DFT results

When an In atom (bonded to 7 O; to 6 O without the defect; 3.84 Å from the defect) at an O vacancy holding one H (charge +1; as H on metal; the missing O was bonded to 3 In; nearest metals In at 2.1 Å, In at 2.2 Å, In at 2.3 Å, In at 3.5 Å and In at 3.8 Å) in amorphous In-Ga-Zn-O (In:Ga:Zn = 10:1:1) is calculated with r²SCAN (remark: such values missed their lab check, which had only other elements; a learned potential made the glass; the sign means little, as η is near 1), the ¹¹⁵In quadrupole coupling C_Q (eQV_zz/h) is 134 MHz and the asymmetry ηQ of the quadrupole coupling tensor is 0.98.
We ran r2SCAN with semicore states on an In atom (bonded to 5 O at 2.07 to 2.37 Å) in amorphous In-Ga-Zn-O (In:Ga:Zn = 4:1:1) (pristine, quenched model 2) (remark: such values missed their lab check, which had only other elements; a learned potential made the glass) and found that its ¹¹⁵In quadrupole coupling C_Q (eQV_zz/h) is 252 MHz.
When an In atom (bonded to 6 O; to 5 O without the defect; 2.73 Å from the defect) at an O vacancy holding two H (charge 0; as one H on metal and a hydroxyl; the missing O was bonded to 3 In; nearest metals In at 2.0 Å, In at 2.1 Å, In at 2.3 Å, Zn at 3.0 Å and Zn at 3.2 Å) in amorphous InGaZnO4 is calculated with HSE06 on r2SCAN geometries (remark: such values missed their lab check, which had only other elements; a learned potential made the glass; it may ionize in a larger cell; includes a lasting rearrangement of the glass), the ¹¹⁵In quadrupole coupling C_Q (eQV_zz/h) is 321 MHz.
When an In atom (bonded to 5 O at 2.03 to 2.31 Å) in amorphous In-Ga-Zn oxide (In:Ga:Zn = 4:2:3) (defect-free, quenched sample 4) is calculated with LAK on r2SCAN geometries (remark: such values missed their lab check, which had only other elements; a learned potential made the glass), the ¹¹⁵In quadrupole coupling C_Q (eQV_zz/h) is 234 MHz.
When an In atom (neighbours O at 2.04, 2.06, 2.16 and 2.27 Å; H at 1.80 Å; nearest metal Zn at 2.78 Å; 1.8 Å from the defect) at interstitial H (charge -1; as H on metal; nearest metals In at 1.8 Å, Zn at 1.8 Å, In at 3.0 Å, Zn at 3.1 Å and Zn at 3.2 Å) in amorphous In-Ga-Zn oxide (In:Ga:Zn = 2:1:2) is calculated with HSE06 on r2SCAN geometries (remark: such values missed their lab check, which had only other elements; a learned potential made the glass; usually not the lowest form at this charge), the ¹¹⁵In quadrupole coupling C_Q (eQV_zz/h) is -194 MHz and the asymmetry ηQ of the quadrupole coupling tensor is 0.58.
When an In atom (bonded to 5 O and 1 H; to 6 O without the defect; 1.93 Å from the defect) at an O vacancy holding two H (charge 0; as two H on metals; the missing O was bonded to 2 In and 2 Zn; nearest metals Zn at 1.9 Å, In at 2.2 Å, Zn at 2.5 Å, In at 2.5 Å and Zn at 3.0 Å) in amorphous In-Ga-Zn-O (In:Ga:Zn = 3:1:1) is calculated with LAK on r2SCAN geometries (remark: such values missed their lab check, which had only other elements; a learned potential made the glass), the ¹¹⁵In quadrupole coupling C_Q (eQV_zz/h) is -135 MHz.
When an In atom (bonded to 6 O at 2.11 to 2.37 Å) in amorphous In-Ga-Zn oxide (In:Ga:Zn = 5:1:3) (defect-free, quenched sample 1) is calculated with r2SCAN with semicore states (remark: such values missed their lab check, which had only other elements; a learned potential made the glass), the ¹¹⁵In quadrupole coupling C_Q (eQV_zz/h) is 253 MHz.
We ran HSE06 on r2SCAN geometries on an In atom (bonded to 6 O at 2.14 to 2.34 Å) in amorphous In-Ga oxide (In:Ga = 3:1) (defect-free, quenched sample 1) (remark: such values missed their lab check, which had only other elements; a learned potential made the glass) and found that its ¹¹⁵In quadrupole coupling C_Q (eQV_zz/h) is -148 MHz.
When an In atom (neighbours O at 2.06, 2.06, 2.14, 2.15 and 2.18 Å; nearest metal Zn at 3.18 Å; 2.43 Å from the defect) at interstitial H (charge +1; as a hydroxyl; nearest metals Zn at 2.3 Å, In at 2.4 Å, In at 2.5 Å, Zn at 2.6 Å and In at 3.0 Å) in amorphous In-Ga-Zn-O (In:Ga:Zn = 5:1:6) is calculated with LAK on r2SCAN geometries (remark: such values missed their lab check, which had only other elements; a learned potential made the glass), the ¹¹⁵In quadrupole coupling C_Q (eQV_zz/h) is 168 MHz and the asymmetry ηQ of the quadrupole coupling tensor is 0.65.
We ran r²SCAN on an In atom (neighbours O at 2.06, 2.07, 2.12, 2.14 and 2.34 Å; nearest metal Ga at 3.19 Å; 2.56 Å from the defect) at interstitial H (charge +1; as a hydroxyl; nearest metals Ga at 2.4 Å, In at 2.6 Å, In at 2.6 Å, In at 2.9 Å and In at 3.2 Å) in amorphous In-Ga-O with In:Ga = 1:1 (remark: such values missed their lab check, which had only other elements; a learned potential made the glass) and found that its ¹¹⁵In quadrupole coupling C_Q (eQV_zz/h) is -247 MHz and its asymmetry ηQ of the quadrupole coupling tensor is 0.53.
When an In atom (bonded to 6 O at 2.10 to 2.29 Å) in am-In₂O₃ (pristine, quenched model 1) is calculated with r2SCAN with semicore states (remark: such values missed their lab check, which had only other elements; a learned potential made the glass; the sign means little, as η is near 1), the ¹¹⁵In quadrupole coupling C_Q (eQV_zz/h) is 165 MHz.
We ran LAK on r2SCAN geometries on an In atom (with a share of the trapped electrons; neighbours O at 2.18, 2.22, 2.32 and 2.38 Å; nearest metal Zn at 2.67 Å; 1.62 Å from the defect) at an O vacancy holding one H (charge -1; as H on metal; the missing O was bonded to 3 Ga; nearest metals In at 1.6 Å, Zn at 1.7 Å, In at 2.6 Å, Ga at 2.7 Å and Zn at 3.9 Å) in amorphous In-Ga-Zn-O (In:Ga:Zn = 1:2:1) (remark: such values missed their lab check, which had only other elements; a learned potential made the glass; metals trap two of the electrons, and in HSE06 such forms are almost never as stable as charge +1) and found that its ¹¹⁵In quadrupole coupling C_Q (eQV_zz/h) is -302 MHz and its asymmetry ηQ of the quadrupole coupling tensor is 0.41.
When an In atom (bonded to 5 O at 2.04 to 2.21 Å) in amorphous In-Ga-Zn oxide (In:Ga:Zn = 3:1:2) (defect-free, quenched sample 4) is calculated with HSE06 on r2SCAN geometries (remark: such values missed their lab check, which had only other elements; a learned potential made the glass), the ¹¹⁵In quadrupole coupling C_Q (eQV_zz/h) is -205 MHz.
When an In atom (bonded to 5 O at 2.04 to 2.23 Å) in amorphous In-Ga-Zn-O (In:Ga:Zn = 2:1:1) (pristine, quenched model 1) is calculated with r2SCAN with semicore states (remark: such values missed their lab check, which had only other elements; a learned potential made the glass), the ¹¹⁵In quadrupole coupling C_Q (eQV_zz/h) is 206 MHz.
When an In atom (bonded to 6 O at 2.13 to 2.23 Å) in amorphous In-Ga-Zn-O (In:Ga:Zn = 1:1:2) (pristine, quenched model 4) is calculated with HSE06 on r2SCAN geometries (remark: such values missed their lab check, which had only other elements; a learned potential made the glass), the ¹¹⁵In quadrupole coupling C_Q (eQV_zz/h) is -78 MHz.